transition-state theory on rev-vdW-DF2//r2SCAN+rVV10 gives the reaction O-H* + MoOCl4 → O-MoOCl3* + HCl at a full inhibitor layer of (dimethylamino)trimethylsilane (bound by SiMe3(NMe2) + H* → SiC3H9* + C2H7N; 2.7 per nm²), less one molecule per cell, on amorphous Al2O3 film surface with an areal OH density of 7.2/nm² (in-plane cell area 1.11 nm², pressure of the gas 10 Pa) (remark: not checked against measurements; one patch of a glass that a learned potential made; the slab has a lower form; with estimated vibrations) a log10 of the net rate per site in s⁻¹ at 250 °C, for this reaction in the absence of competing ones of 4.1, a log10 of the net rate per site in s⁻¹ at 400 °C, for this reaction in the absence of competing ones of 3.5 and a log10 of the net rate per site in s⁻¹ at 550 °C, for this reaction in the absence of competing ones of 2.8.
CCSD(T)//ωB97X-D3(BJ) gives gaseous SiCl3(NH2) (name: aminotrichlorosilane) (remark: not checked against measurements) a vertical IP of 10.80 eV, an AIE of 10.08 eV, an EA (adiabatic) of 0.27 eV and a negative-ion vertical detachment energy of 2.56 eV.